Q: What does r²SCAN give for a (010) slab of Ti5WGe2Si2 (Cmmm) (4.4 Å film)?
A: The density of states within about 0.2 eV of the Fermi level is 0.631 states/eV per atom.

Task: estimate the vdW-DF-cx result for a (110) slab of W3Cr (Fm-3m) (8.7 Å film) (remark: doubtful).
Answer: density of states within about 0.2 eV of the Fermi level 0.950 states/eV per atom

Task: estimate the r²SCAN result for the (11-20) surface of ScHf2N3 (P-3m1) (9.5 Å film).
Answer: density of states within about 0.2 eV of the Fermi level 0.458 states/eV per atom

Q: What does HSE06 give for a (110) slab of Ta8Ru (I4/mmm) (13.8 Å film)?
A: The density of states within about 0.2 eV of the Fermi level is 0.711 states/eV per atom.

Task: estimate the r2SCAN+D3(BJ)-ATM result for InBiO2 (R-3m).
Answer: density of states within about 0.2 eV of the Fermi level 0.135 states/eV per atom

Task: estimate the mBEEF result for CuRuBr6 (C2/m).
Answer: density of states within about 0.2 eV of the Fermi level 0.535 states/eV per atom, spin polarisation near the Fermi level -2.40 % and largest spin moment on one atom 1.376 μB

Q: What does rev-vdW-DF2 give for an ultrathin sheet of HfTaS2Se2 (P2/m) (1 layer)?
A: The density of states within about 0.2 eV of the Fermi level is 0.358 states/eV per atom.

Task: estimate the PBEsol result for a (010) slab of TiNbNi (Ima2) (6.1 Å film).
Answer: density of states within about 0.2 eV of the Fermi level 1.194 states/eV per atom

Task: estimate the HSE06 result for Ti2Rh3 (I4/mmm).
Answer: density of states within about 0.2 eV of the Fermi level 0.579 states/eV per atom

Q: What does HISS give for the (10-10) surface of YPd2ZnGa2 (P-3m1) (11.0 Å film)?
A: The density of states within about 0.2 eV of the Fermi level is 0.412 states/eV per atom.

Q: What does HISS give for Ta4Nb5 (P-3m1)?
A: The density of states within about 0.2 eV of the Fermi level is 1.126 states/eV per atom.

Q: What does MS1 give for a (001) slab of Ti5VIr6 (Immm) (18.2 Å film)?
A: The density of states within about 0.2 eV of the Fermi level is 0.749 states/eV per atom.

Q: What does r²SCAN give for a (100) slab of FeNi5Ga2 (I4/mmm) (5.5 Å film)?
A: The density of states within about 0.2 eV of the Fermi level is 0.679 states/eV per atom, the spin polarisation near the Fermi level is -52.07 % and the largest spin moment on one atom is 3.356 μB.

Q: What does r²SCAN give for a (101) slab of Mg2Au2Ag (P4/mbm) (11.9 Å film)?
A: The density of states within about 0.2 eV of the Fermi level is 0.318 states/eV per atom.

Q: What does PBEsol give for a (101) slab of CaCo2As2 (I4/mmm) (3.7 Å film)?
A: The density of states within about 0.2 eV of the Fermi level is 0.646 states/eV per atom and the largest spin moment on one atom is 0.000 μB.

Task: estimate the r²SCAN result for a (110) slab of CsCl-type CaHg (7.9 Å film).
Answer: density of states within about 0.2 eV of the Fermi level 0.668 states/eV per atom

Task: estimate the r2SCAN+rVV10 result for a (101) slab of Fe4CoSi (P4/mmm) (10.6 Å film).
Answer: density of states within about 0.2 eV of the Fermi level 0.496 states/eV per atom, spin polarisation near the Fermi level -27.86 % and largest spin moment on one atom 3.130 μB

Task: estimate the r²SCAN result for a (110) slab of Pt4Ni5 (C2/m) (10.0 Å film).
Answer: density of states within about 0.2 eV of the Fermi level 0.873 states/eV per atom, spin polarisation near the Fermi level -65.52 % and largest spin moment on one atom 1.092 μB

Q: What does r²SCAN give for a (100) slab of Ti2RuNiGe2 (Pmn2_1) (3.8 Å film)?
A: The density of states within about 0.2 eV of the Fermi level is 0.696 states/eV per atom.

Task: estimate the vdW-DF result for a (100) slab of Mn2CrCGe (I4/mcm) (7.8 Å film).
Answer: density of states within about 0.2 eV of the Fermi level 0.742 states/eV per atom, spin polarisation near the Fermi level 7.23 % and largest spin moment on one atom 3.041 μB

Task: estimate the optB88-vdW result for Zr3Pd2Al (P4/mmm).
Answer: density of states within about 0.2 eV of the Fermi level 0.819 states/eV per atom

Task: estimate the PBEsol result for a (001) slab of NbAu2 (I4/mmm) (18.1 Å film).
Answer: density of states within about 0.2 eV of the Fermi level 0.705 states/eV per atom

Q: What does LDA give for a (010) slab of Mg2PtAg3O6 (about 14 Å thick ({11-20} on the underlying hexagonal axes), with Ba for the outermost Mg)?
A: The density of states within about 0.2 eV of the Fermi level is 0.582 states/eV per atom.

Task: estimate the r2SCAN+D3(BJ)-ATM+SOC result for a (11-20) slab of ZrNb3N4 (P-6m2) (4.5 Å film).
Answer: density of states within about 0.2 eV of the Fermi level 0.677 states/eV per atom